a-InGaZnO4 cooled at a rate of 3 × 10¹² K/s, O atom (neighbours Zn at 1.94 Å (which has 4 O), Zn at 1.97 Å (4 O), Zn at 2.04 Å (4 O), In at 2.08 Å (5 O); 2.96 Å from the defect) at an O vacancy holding one H (charge +1; as H on metal; the missing O was bonded to 3 In; nearest metals In at 2.1 Å, In at 2.1 Å, In at 2.2 Å, Zn at 2.9 Å and Ga at 3.4 Å); LAK on r2SCAN geometries (remark: such values missed their lab check; a learned potential made the glass; the sign means little, as η is near 1); oxygen-17 quadrupolar coupling C_Q: -2.32 MHz; asymmetry parameter of the nuclear quadrupole interaction: 0.92